HSE06 on r2SCAN geometries gives an In atom (bonded to 5 O; to 6 O without the defect; 2.62 Å from the defect) at an O vacancy (charge 0; the missing O was bonded to 3 In; nearest metals In at 1.9 Å, In at 2.0 Å, In at 2.6 Å, Ga at 2.7 Å and Ga at 3.2 Å) in amorphous In-Ga-Zn oxide (In:Ga:Zn = 2:1:3) (remark: such values missed their lab check, which had only other elements; a learned potential made the glass) a ¹¹⁵In quadrupole coupling C_Q (eQV_zz/h) of 277 MHz.
HSE06 on r2SCAN geometries gives an In atom (bonded to 4 O; to 5 O without the defect; 2.24 Å from the defect) at an O vacancy (charge 0; the missing O was bonded to 3 In and 1 Zn; nearest metals In at 1.2 Å, In at 2.2 Å, In at 2.4 Å, Zn at 2.6 Å and In at 3.6 Å) in indium zinc oxide (amorphous, 2 In per 1 Zn) (remark: such values missed their lab check, which had only other elements; a learned potential made the glass; it may ionize in a larger cell) a ¹¹⁵In quadrupole coupling C_Q (eQV_zz/h) of -195 MHz.
HSE06 on r2SCAN geometries gives an In atom (bonded to 5 O; to 6 O without the defect; 2.37 Å from the defect) at an O vacancy (charge +2; the missing O was bonded to 3 In and 1 Zn; nearest metals In at 2.2 Å, In at 2.4 Å, Zn at 2.7 Å, In at 2.7 Å and Zn at 2.9 Å) in amorphous In-Ga-Zn oxide (In:Ga:Zn = 3:1:1) (remark: such values missed their lab check, which had only other elements; a learned potential made the glass) a ¹¹⁵In quadrupole coupling C_Q (eQV_zz/h) of -129 MHz.
HSE06 on r2SCAN geometries predicts that an In atom (bonded to 5 O at 2.04 to 2.36 Å) in indium gallium oxide (amorphous, 1 In per 1 Ga) (defect-free, quenched sample 6) (remark: such values missed their lab check, which had only other elements; a learned potential made the glass; the sign means little, as η is near 1) has a ¹¹⁵In quadrupole coupling C_Q (eQV_zz/h) of 274 MHz.
LAK on r2SCAN geometries predicts that an In atom (bonded to 6 O; 2.99 Å from the defect) at interstitial H (charge -1; as a hydroxyl; nearest metals Ga at 2.5 Å, In at 2.7 Å, In at 2.8 Å, In at 3.0 Å and In at 3.1 Å) in amorphous In-Ga oxide (In:Ga = 2:1) (remark: such values missed their lab check, which had only other elements; a learned potential made the glass; it may ionize in a larger cell; metals trap two of the electrons, and in HSE06 such forms are almost never as stable as charge +1; includes a lasting rearrangement of the glass) has a ¹¹⁵In quadrupole coupling C_Q (eQV_zz/h) of 314 MHz.
r2SCAN gives an In atom (bonded to 6 O at 2.16 to 2.24 Å) in indium zinc oxide (amorphous, 1 In per 5 Zn) (defect-free, quenched sample 3) (remark: such values missed their lab check, which had only other elements; a learned potential made the glass) a ¹¹⁵In quadrupole coupling C_Q (eQV_zz/h) of 175 MHz and a ηQ of 0.72.
HSE06 on r2SCAN geometries predicts that an In atom (bonded to 5 O at 2.05 to 2.24 Å) in indium zinc oxide (amorphous, 1 In per 3 Zn) (defect-free, quenched sample 6) (remark: such values missed their lab check, which had only other elements; a learned potential made the glass; the sign means little, as η is near 1) has a ¹¹⁵In quadrupole coupling C_Q (eQV_zz/h) of 124 MHz.
LAK on r2SCAN geometries predicts that an In atom (with a share of the trapped electrons; neighbours O at 2.10, 2.17, 2.20, 2.24 and 2.32 Å; nearest metal In at 2.86 Å; 1.98 Å from the defect) at an O vacancy with one H 2.6 Å away (charge -1; as H on metal; the missing O was bonded to 2 In and 2 Zn; the metals nearest to the vacant site are In at 1.6 Å, In at 2.0 Å, Zn at 2.2 Å, Zn at 2.3 Å and Ga at 3.4 Å) in a-InGaZnO₄ at a low density of 5.24 g/cm³ (remark: such values missed their lab check, which had only other elements; a learned potential made the glass; metals trap two of the electrons, and in HSE06 such forms are almost never as stable as charge +1) has a ¹¹⁵In quadrupole coupling C_Q (eQV_zz/h) of 181 MHz and a ηQ of 0.65.
LAK on r2SCAN geometries gives an In atom (with a share of the trapped electrons; neighbours O at 2.08, 2.16 and 2.19 Å; H at 2.24 Å; nearest metal Zn at 2.56 Å; 1.97 Å from the defect) at an O vacancy with one H 3.7 Å away (charge -1; as H on metal; the missing O was bonded to 2 In and 2 Zn; the metals nearest to the vacant site are Zn at 1.8 Å, In at 2.0 Å, Zn at 2.3 Å, In at 2.7 Å and In at 3.4 Å) in non-crystalline In–Ga–Zn oxide with [In]:[Ga]:[Zn] = 5:1:6 (remark: such values missed their lab check, which had only other elements; a learned potential made the glass; it may ionize in a larger cell; metals trap two of the electrons, and in HSE06 such forms are almost never as stable as charge +1) a ¹¹⁵In quadrupole coupling C_Q (eQV_zz/h) of 255 MHz and a ηQ of 0.87.
r2SCAN gives an In atom (neighbours O at 2.07, 2.14, 2.17, 2.22 and 2.34 Å; H at 1.82 Å; nearest metal In at 3.17 Å; 1.82 Å from the defect) at interstitial H (charge -1; as H on metal; nearest metals In at 1.8 Å, In at 1.9 Å, Zn at 2.2 Å, Zn at 3.5 Å and In at 3.5 Å) in indium zinc oxide (amorphous, 5 In per 1 Zn) (remark: such values missed their lab check, which had only other elements; a learned potential made the glass; usually not the lowest form at this charge) a ¹¹⁵In quadrupole coupling C_Q (eQV_zz/h) of 143 MHz and a ηQ of 0.57.
LAK on r2SCAN geometries gives an In atom (bonded to 5 O; to 6 O without the defect; 2.58 Å from the defect) at an O vacancy (charge 0; the missing O was bonded to 2 In and 2 Ga; nearest metals In at 1.8 Å, Ga at 2.1 Å, Ga at 2.1 Å, In at 2.6 Å and Ga at 3.3 Å) in indium gallium oxide (amorphous, 1 In per 2 Ga) (remark: such values missed their lab check, which had only other elements; a learned potential made the glass) a ¹¹⁵In quadrupole coupling C_Q (eQV_zz/h) of 324 MHz.
r2SCAN gives an In atom (bonded to 6 O; 2.52 Å from the defect) at an O vacancy (charge +2; the missing O was bonded to 1 In and 3 Ga; nearest metals Ga at 2.1 Å, Ga at 2.2 Å, Ga at 2.3 Å, In at 2.5 Å and Ga at 3.1 Å) in non-crystalline In–Ga–Zn oxide with [In]:[Ga]:[Zn] = 1:4:1 (remark: such values missed their lab check, which had only other elements; a learned potential made the glass; includes a lasting rearrangement of the glass) a ¹¹⁵In quadrupole coupling C_Q (eQV_zz/h) of 193 MHz and a ηQ of 0.80.